First-principles data

hexagonal V2GaC (P63/mmc, #194), interchange of one Ga atom and one V atom, charge: 0
functional: r²SCAN
formation energy of a pair of neighbouring anti-site defects: 3.41 eV

(10-11) hexagonal Ti5Si3B surface (P63/mcm, #193), top layer TiSi, then TiSi and TiSi
functional: r²SCAN
electron work function: 3.65 eV

(100) orthorhombic ordered Mg0.5Zn0.5Se surface (Pmn21, #31), top layer MgZnSe2, then MgZnSe2
functional: r2SCAN+rVV10
shift of the outer Mg atoms toward the vacuum, relative to the slab midplane: -0.35 Å
shift of the outer Zn atoms toward the vacuum, relative to the slab midplane: -0.52 Å

monoclinic Ba2Sc2(B2O5)(BO3)2 (C2/c, #15), Mg_Sc, position 4a, x/a = 0, y/b = 0, z/c = 0
functional: r2SCAN with HSE06 band edges
remark: further charges may be stable
(0/-) charge transition level above the VBM: 1.35 eV
(0/-) charge transition level below the CBM: 3.97 eV

(BaxCa1−x)2CuO3 (x = 0.75) (Immm, #71), random substitutional alloy
functional: r²SCAN
ΔHf: -2.20 eV per atom

orthorhombic Sr3P4 (Fdd2, #43), V_P, Wyckoff site 16b, x = 0.09, y = 0.17, z = 0.99, growth conditions minimizing the defect formation energy
functional: r2SCAN+rVV10 with HSE06 band edges
remark: further charges may be stable
midgap formation energy: 0.91 eV

BaSnSi3O9 (P-6c2), Cr on Sn's site
functional: r2SCAN with HSE06 band edges
emission linewidth at room temperature for electron capture by the 0 charge state: 0.75 eV

(100) monoclinic Nb2(PO4)3 surface (C2/c, #15), top layer O, then PO
functional: r²SCAN
shift of the outer O atoms toward the vacuum, relative to the slab midplane: -0.08 Å

hexagonal ordered W0.5Mo0.5Se2 (P-6m2, #187), F_Se, crystallographic position 2i, (x, y, z) = (2/3, 1/3, 0.37)
functional: r2SCAN+rVV10 with HSE06 band edges
zero-phonon energy for electron capture at a centre of charge +1: 0.89 eV
dFC (electron capture, initial charge state +1): 0.29 eV
average phonon energy ⟨ħω⟩ for electron trapping at a defect of charge +1: 24 meV
lower bound on the electron–phonon coupling strength (Huang–Rhys S) for electron capture at defect charge +1: 12.4
classical ΔEb for nonradiative electron capture at charge +1: 0.30 eV
emission maximum assuming radiative electron capture by a center of charge +1: 0.60 eV

(103) tetragonal ZnBe3O4 surface (I-42m, #121), top layer a half-occupied layer of O, then Zn, from the bulk band edges
functional: r²SCAN
conduction band minimum below the vacuum level: 1.68 eV

(001) triclinic La4Cu6MnS10 surface (P-1, #2), top layer a half-occupied layer of S, then Cu, from the bulk band edges
functional: HSE06
valence band maximum below the vacuum level: 5.68 eV

Zn3P2S8 (P-4n2), Zn on S's site, site 8i at 0.02 0.75 0.86
functional: r2SCAN with HSE06 band edges
unpaired electron count at charge +2: 0.00
unpaired electron count at charge 0: 0.00
unpaired electron count at charge -1: 1
unpaired electron count at charge -2: 0.00

monoclinic Bi3InMo2O12 (C2/c, #15), vanadium at the In position, at the defect's most favorable μ limit
functional: r2SCAN with HSE06 band edges
midgap formation energy: 0.04 eV

SrCuO2 (Cmcm), neutral O vacancy, site 4c at 0 0.56 0.25, O-rich
functional: r²SCAN
defect formation energy without geometry optimisation: 3.20 eV
ΔM_tot: 0.0 μB

(0001) trigonal Ti6Sn2O surface (P-3m1, #164), top layer a half-occupied layer of O, then Sn
functional: r²SCAN
electron work function: 4.25 eV

α-germanium monoselenide (Pnma, #62), As_Se
functional: r2SCAN+rVV10 with HSE06 band edges
unpaired electron count at charge 0: 1
unpaired electron count at charge -1: 0.00

AgCu3F9 (P21/m), (001) surface, ending in 2 F over Ag
functional: r²SCAN
electron work function: 7.63 eV

(001) tetragonal Zr2FePdBi2 surface (I-42d, #122), top layer Zr2Bi2, then FePd, from the bulk band edges
functional: r²SCAN
valence band maximum below the vacuum level: 3.85 eV

monoclinic CaTe2O5 (P21/c, #14), Ca_Te, Wyckoff site 4e at 0.35, 0.14, 0.49, growth conditions giving the lowest defect formation energy
functional: r2SCAN with HSE06 band edges
remark: further charges may be stable
midgap formation energy: 1.86 eV

CrVMoO7 (P-1), neutral Mo vacancy, Mo-rich
functional: r2SCAN+U
ΔM_tot: 0.0 μB

Sc2O3 (Ia-3), C migration by the vacancy mechanism, bixbyite, on O's site, paired with a vacancy of O, charge 0
functional: HSE06
Em (3D): 2.45 eV
energy at the top of the highest solute-atom jump: 2.35 eV

chalcopyrite ZnGeP2 (I-42d), P on Ge's site
functional: r2SCAN with HSE06 band edges
unpaired electron count at charge +1: 0.00
unpaired electron count at charge 0: 1
unpaired electron count at charge -1: 0.00

tetragonal V2Te (P4/nmm, #129), v_Te^{0}, Te-rich
functional: r2SCAN+rVV10
defect formation energy without geometry optimisation: 1.40 eV
ΔM_tot: 0.2 μB

NdSF (P4/nmm), (101) surface, ending in S over F
functional: r²SCAN
shift of the outer S atoms toward the vacuum, relative to the slab midplane: -0.03 Å